When N absorbed interstitially below the stepped Ru(101̄5) surface (the most weakly bound atom of an adsorbed layer of 4.9 N atoms/nm² (5 per cell), with the others left on the surface, most stable site up to 2.15 Å deep) is calculated with rev-vdW-DF2, the largest displacement of a host atom (in the cell, from all its N atoms together) is 0.85 Å and the strain energy of the host lattice (in the cell, from all its N atoms together) is 2.49 eV.

We ran rev-vdW-DF2 on atomic N on the Si-terminated C49-TiSi2(021) surface (axes a < c < b, the most weakly bound atom of an adsorbed layer of 4.9 N atoms/nm² (4 per cell), with the others left on the surface, most stable site) (remark: the real surface would probably be partly covered by its own adatoms) and found that its largest displacement of a host atom (in the cell, from all its N atoms together) is 0.36 Å and its strain energy of the host lattice (in the cell, from all its N atoms together) is 1.05 eV.